Computed values

[DFT-r2SCAN] tetragonal Zn3LiPd2Y6 (I4mm): ΔEf = -0.51 eV/atom
[DFT-HSE06] triclinic Sn2ZnBeSb3P (P1) (remark: doubtful: it includes the strain energy of another functional's geometry): ΔEf = -0.10 eV/atom
[DFT-HSE06] CuAgHgSiSeTe3 (P1): ΔEf = -0.26 eV/atom
[LAK] Ag2CdSnS2Se2 (Fmm2) (remark: doubtful: it includes the strain energy of another functional's geometry): ΔEf = -0.51 eV/atom